[HSE06+D3] molybdenum tribromide (Pmmn): calculated band gap = 2.7 eV